First-principles data

We ran GGA-PBEsol on Zn3CdHgSeTe4 in Pm and found that its average distance d_avg from Cd to the 4 nearest atoms is 2.748 Å and its average distance d_avg from Zn to the 4 nearest atoms is 2.611 Å. When VWIr2 in Imma is calculated with r²SCAN (remark: doubtful: the cell and its end members may not have kept one structure), the ΔH_mix relative to VIr (Cmmm) and WIr (Cmmm) is 17.77 meV/atom. When Zr6Si2O15F in P1 (pair in the close arrangement) is calculated with HSE (remark: doubtful), the E_int of the pair (< 0 for attraction) is 0.032 eV. When HfMn2Pt9 in P4/mmm is calculated with r²SCAN+rVV10, the near-Fermi-level density of states (DOS, window half-width ≈ 0.4 eV) is 0.647 states/eV per atom, the spin polarization around the Fermi energy is 19.04 % and the largest local spin magnetic moment μ_spin is 4.184 μ_B. We ran HSE06+D3 on a sheet of KSnFBr2 in P21/m (2 layers) and found that its cleavage energy is 0.17 J m-2. We ran rev-vdW-DF2 on Fe substituting for Pt (FePt) (13-fold site) in Mg5Pt6Al in Immm (1 in every 12 substituted) and found that its near-Fermi-level density of states (DOS, window half-width ≈ 0.4 eV) is 0.332 states/eV per atom, its spin polarization around the Fermi energy is -26.89 %, its net spin magnetization integrated over the cell is 2.045 μ_B and its largest local spin magnetic moment μ_spin is 2.327 μ_B. When a neutral vacancy on the Tl sublattice (VTl) in Tl2PdClBr3 in Amm2 (supercell of 28 atoms) is calculated with r²SCAN, the mean outward relaxation of the nearest neighbours around the defect is 0.065 Å and the maximum host-atom displacement is 0.169 Å. When S substituting for O in PNO in Cc (1 in 12) is calculated with HSE, the energy of substitution is 3.76 eV.